r2SCAN predicts that Nb6WPd (I4/mmm) has a density of states at the Fermi level with spin-orbit coupling of 0.71 per eV per atom.
r2SCAN predicts that Pd9Al2Bi (P4/mmm) has a density of states at the Fermi level with spin-orbit coupling of 0.60 per eV per atom.
r²SCAN+rVV10 predicts that trigonal Rb$_{2}$Sn$_{2}$BiP (P3m1, #156) has a density of states at the Fermi level with spin-orbit coupling of 0.04 per eV per atom.
r2SCAN gives tetragonal ScPt$_{5}$B (P4/mmm, #123) a density of states at the Fermi level with spin-orbit coupling of 0.47 per eV per atom and a cohesive energy including spin-orbit coupling of 5.83 eV atom⁻¹.
r2SCAN predicts that tetragonal ScHfCu (P4/nmm, #129) has a density of states at the Fermi level with spin-orbit coupling of 0.76 per eV per atom and a cohesive energy including spin-orbit coupling of 4.77 eV atom⁻¹.
r2SCAN predicts that LaAg2Sn (Fm-3m) has a density of states at the Fermi level with spin-orbit coupling of 0.43 per eV per atom.
r2SCAN gives Ca2Zn3Sn (Fmmm) a density of states at the Fermi level with spin-orbit coupling of 0.36 per eV per atom.
r2SCAN predicts that Ta4NiB (P4/mcc) has a density of states at the Fermi level with spin-orbit coupling of 0.45 per eV per atom and a cohesive energy including spin-orbit coupling of 7.21 eV atom⁻¹.